Calculated properties

Formula  Symmetry  Case  Method  Remark  Result
monoclinic ZrO2(-111) with a bridging hydroxyl coverage of 4.5 OH/nm²  -  reaction O-Hf(C5H5)(NMe2)2* + H2O → O-Hf(C5H5)(NMe2)(OH)* + HNMe2 (co-reactant's ligand exchange; following O-H* + HfCp(NMe2)3 → O-Hf(C5H5)(NMe2)2* + HNMe2; the grafted Hf is bonded to two O of the surface), 1.33 nm² supercell  ωB97M-V//r2SCAN+rVV10  r2SCAN+rVV10 missed its lab check on barriers; a higher saddle may lie on the way; the barrier may be largely the molecule's release from another site; the path ends above the lowest product, and the step's own rise may be far lower  ΔE‡_overall, largest rise from any state to a subsequent one, desorption step included 1.08 eV
B1 magnesium monoxide  -  defect pair of the magnesium vacancy and aluminum on the magnesium site, charge 0, spin 1/2, about Cs symmetry, nucleus: Mg with 6 O at 2.04 to 2.14 Å, 2.14 Å from the atom with the most spin, mean of 2 alike  HSE  HSE06, which gave the structure, may spread the hole too far; its structure isn't quite that of the measured centre  magnesium-25 quadrupole coupling constant eQV_zz/h -3.45 MHz; η 0.79; integrated spin magnetization in the atom's Voronoi volume -0.005 electrons; local s-channel spin population (PAW-sphere projection) -0.001 electrons; l = 1 component of the spin population in the atom's PAW sphere -0.001 electrons; d-orbital spin population in the atom's PAW sphere -0.001 electrons
α-quartz SiO2(10-10) with 7.6 vicinal silanols per nm²  -  N atom (in C2H8N, which has no bond to the surface; bonded to 2 H and 2 C; donating 2 H bonds to O) of reacted HNMe2 (turned into C2H8N (with H from the slab, with no bond to the surface)), adsorbed at a surface density of 0.76 × 10¹⁴ per cm²  HSE06 ΔSCF on r2SCAN+rVV10 geometries  its lab check passed, but had no case like this; other products may be lower  N 1s BE (vs. E_vac of the adsorbate-free surface, one-point calibration to experiment) 407.16 eV
gaseous GaHMe2  -  name: hydridodimethylgallium  binary-encounter-Bethe (BEB) theory on G0W0 levels//ωB97X-D3(BJ)  not checked against measurements  incident electron energy at maximum ionization cross section 72 eV
glassy Ga2O3  -  O atom (bonded to 4 Ga; 2.57 Å from the defect) at interstitial H (charge -1; as H on metal; nearest metals Ga at 1.6 Å, Ga at 2.8 Å, Ga at 2.9 Å, Ga at 3.0 Å and Ga at 3.2 Å)  r²SCAN  such values missed their lab check; a learned potential made the glass; usually not the lowest form at this charge  ¹⁷O QCC (C_Q) 3.25 MHz; quadrupole asymmetry parameter η 0.20
slab of Si0.5Ge0.5(100)-(2×1) with one Cl at each end of every surface dimer  -  one impact of a neutral 25 eV Xe atom, normal incidence, impact parameter 0.53 Å to Cl (2.0 Å above the top) and 1.22 Å to Ge (at the top), slab at 0 K, at the instant of peak force on the projectile  r2SCAN molecular dynamics  one trajectory, not a mean  force acting on the projectile 19.9 eV/Å; internuclear distance between the projectile and the closest Cl atom 2.04 Å; projectile kinetic energy 11.72 eV
diamond-cubic Ge  Fd-3m  Pt on Ge's site, at the measured lattice, charge -1, spin 1/2, about Cs symmetry, nucleus: Ge with 4 Ge at 2.44 to 2.46 Å, 3.87 Å from the atom with the most spin, mean of 2 alike  HSE  sensitive to the k-mesh  integrated spin magnetization in the atom's Voronoi volume 0.021 electrons; local s-channel spin population (PAW-sphere projection) 0.004 electrons; l = 1 component of the spin population in the atom's PAW sphere 0.009 electrons; d-orbital spin population in the atom's PAW sphere 0.001 electrons
thermal ALD of ZrAl3 on Al-terminated D023-ZrAl3(110) from ZrI4, then Al(N(CH3)2)3, then H2  -  doses: 10 Pa for 2 s then 100 Pa for 10 s then 100 Pa for 10 s, with 5 s purges  a mean-field microkinetic model on RPBE//rev-vdW-DF2 (worse than guessing on published processes)  this model missed its lab check; saturation is unsure, as dense layers rebuild the surface; growth; the amount may depend on the film's assumed reach; the co-reactant alone keeps depositing its own metal  net number of Al atoms deposited per unit area per cycle at 300 °C 1.9 atoms/nm²; net number of Zr atoms deposited per unit area per cycle at 300 °C 0.78 atoms/nm²
the reaction Ru(cymene)(chd)* → Ru(cyclo[C(CH(CH2)(CH3))CHCHC(CH3)CHCH])(chd)* + H* on Ru(10-15) precovered with 11.8 H per nm²  -  1.69 nm² cell, chd: 1,3-cyclohexadiene, cymene: p-cymene  rev-vdW-DF2  this method missed its lab check on clean surfaces' barriers; the barrier may be far too high, as the path may not begin at the reactant's lowest pose  transition-state energy referenced to the vapor-phase reactant -2.39 eV; ΔETS relative to the clean surface (gas-phase reference for both) 2.58 eV
amorphous phase of In-Ga-Zn-O with 2:1:2 cation stoichiometry  -  Ga atom (bonded to 4 O; 2.92 Å from the defect) at interstitial H (charge -1; as H on metal; nearest metals Zn at 1.6 Å, Ga at 2.9 Å, In at 3.0 Å, Zn at 3.0 Å and In at 3.5 Å)  r²SCAN  not checked against measurements; a learned potential made the glass; usually not the lowest form at this charge; without the cell's charged background, about 0.2 eV higher per unit of positive charge; with the core hole its sign may differ  Ga 1s XPS binding energy shift (initial-state approximation) referenced to the mean of all Ga sites in the defect-free film 0.07 eV; initial-state ΔBE(Ga 1s) vs. the same atom without the defect 0.09 eV
interstitial hydrogen in amorphous indium gallium zinc oxide (In:Ga:Zn = 10:1:1)  -  mean value over samples  HSE06 (relaxed in HSE06) + transition-state theory with r2SCAN prefactors  a learned potential made the glass; the activation energy is too high, to judge by measurements  log10(D [cm²/s]) (q = +1, T = 100 °C) -19.3; log10(D [cm²/s]) (q = +1, T = 200 °C) -15.5; log10(D [cm²/s]) (q = +1, T = 300 °C) -13.0
2H-MoS2 (P63/mmc) with Br on 2.08% of the S sites (7.7×10²⁰ cm⁻³)  -  bulk layered crystal, periodic array of neutral dopants, at the undoped r2SCAN+rVV10 lattice, site symmetry 3m, no spin-orbit coupling  r2SCAN on r2SCAN+rVV10 geometries  not checked against measurements; another form is close in energy, and other methods may prefer it; its carriers are neither clearly free nor bound  change in VBM energy due to doping, with the host atom cores as reference -0.020 eV; valence-band-edge spectral weight after doping 99 %; Br character at the top of the valence band 0.2 %; VBM exchange splitting ΔEex (minority − majority) 0.025 eV; CBM shift upon doping, with host-core alignment -0.074 eV; unfolded weight at the conduction band edge Ec 87 %
amorphous phase of In-Ga-Zn-O with 5:1:6 cation stoichiometry  -  Zn atom (bonded to 4 O at 1.93 to 2.00 Å), undefected host, quenched structure no. 5  HSE06 on r2SCAN geometries  such values missed their lab check; a learned potential made the glass  C_Q(⁶⁷Zn) 9.9 MHz
the reaction AlI3* → AlI2* + I* on Al/Sc-terminated Al3Sc(111) precovered with 2.5 Me-amd per nm²  -  2.03 nm² cell, Me-amd: N,N'-dimethylacetamidinate  RPBE//rev-vdW-DF2  -  transition-state energy referenced to the vapor-phase reactant -0.11 eV
amorphous phase of In-Ga-Zn-O with 1:2:1 cation stoichiometry  -  Ga atom (bonded to 4 O and 1 H; to 4 O without the defect; 1.88 Å from the defect) at interstitial H (charge -1; as H on metal; nearest metals Zn at 1.7 Å, Ga at 1.9 Å, Zn at 2.4 Å, Ga at 2.5 Å and In at 3.4 Å)  r²SCAN  such values missed their lab check; a learned potential made the glass; usually not the lowest form at this charge  nuclear quadrupole coupling constant C_Q of ⁷¹Ga -20.9 MHz; quadrupole asymmetry parameter η 0.60
CHCHCCCH adsorbed on CoSi2(110) exposing both Co and Si atoms  -  -  r2SCAN+rVV10//rev-vdW-DF2  the same calculation in rev-vdW-DF2 missed its lab check; the surface itself rearranges  E_form using CH4 gas and H2 gas as references 6.73 eV
hafnium(IV) oxide (HfO2)  Pca21  tungsten on the hafnium site, net spin moment: 1 μB for charge +1, 2 μB for charge 0  DD-r2SCAN  -  donor level (+/0) above Ev 3.69 eV; donor level (+/0) below Ec 3.18 eV
corundum (aluminum(III) oxide)  -  rhenium on the aluminum site, net spin moment: 1 μB for charge +3, 2 μB for charge +2  r²SCAN  such barriers missed their lab check, and real ones can be far lower  classical hole-capture energy barrier from the crossing of the configuration-coordinate curves, initial charge +2 0.05 eV; Marcus hole-capture barrier, q = +2 0.05 eV
Ti substituting for Co at the coincidence interface of Si-terminated CoSi2(111) with N-terminated WC-type TaN(0001)  -  area per solute 0.86 nm², supercell with 7:12 surface cells, rotation angle 10.9°, in-plane strains in TaN of -2.2% and -2.2%  GGA-PBEsol  not checked against measurements; an idealized interface, with no sites tried inside the TaN; a lower structure may exist; the clean interface may be only metastable  segregation energy from its most stable form, off the lattice sites beside an empty Co site, in bulk CoSi2 (negative if bound) (most stable site) -2.65 eV
F diffusion along the Σ19 (116)[1-10] symmetric tilt grain boundary in bcc W  -  -  RPBE  the same calculation in r2SCAN missed its lab check  migration energy of the substitutional fluorine–tungsten vacancy complex along [1-10] 1.96 eV; migration energy of the substitutional fluorine–tungsten vacancy complex along [33-1] 3.20 eV; Em of interstitial F along [1-10] 0.83 eV; Em of interstitial F along [33-1] 3.16 eV
aqueous Si-N bond scission in Si(OH)3-NHSi(NH2)3 (a cluster representing silicon nitride) by HF in the presence of H3O⁺  -  1 M pre-complexed etchant, +3 explicit H2O, associative route  r2SCAN-D4/SMD//B3LYP-D4  this method missed its lab check; the change with temperature is unreliable; ωB97M-V's Si-N barriers are far below those from measured etch rates  log10 of the Eyring rate constant per bond (s⁻¹) at 80 °C and 1 M preassociated etchant 7.9
Si  Fd-3m  interstitial Hf at the Frank partial of interstitial type, Burgers vector 1/3⟨111⟩, line along ⟨110⟩, fault plane (111), core structure: 5/7 ring, with every atom fourfold, one defect per 15.4 Å of line  r²SCAN  -  dNN(Hf) at the dislocation core, q = 0 2.56 Å; Löwdin Q(Hf), core site, charge state 0 0.45 e; distance of the lowest-energy site from the dislocation core centre, charge state 0 1.9 Å; excess Voronoi volume of its most stable site in the clean dislocation core, for charge state 0 1.2 %
SiBr4 + CH3CH(CH3)OH → SiBr3OCH(CH3)2 + HBr (gas-phase protonolysis)  -  -  r2SCAN-D4//ωB97X-D3(BJ)  -  ΔH of reaction at 298 K -39.5 kJ/mol
Nb atom dissolved interstitially in amorphous Ru46W28N26  -  largest interstitial voids as initial sites, relaxed, arithmetic mean over sites  RPBE on r2SCAN geometries  not checked against measurements; a learned potential made the glass; the glass settled further at some sites; an estimate, as the glass settled further at some sites  solution energy relative to bulk Nb -0.57 eV